Computed values

tantalum trialuminide (TaAl3) (I4/mmm, #139), D0₂₂, shear on (001) in the [010] direction under P = 4 GPa, remaining stresses relaxed, stress and strain relative to the hydrostatic reference by r²SCAN (remark: past the first instability in r2SCAN) -> minimum eigenvalue of the acoustic tensor at 24.5% shear strain 11.4 GPa